Simulation summary

We ran AM05 on La$_5$Si$_3$ in I4/mcm, No. 140 and found that its spin moment per La atom is 0.00 Bohr magnetons.
We ran r2SCAN+D4 on dhcp La in P63/mmc and found that its spin moment per La atom is 0.00 Bohr magnetons.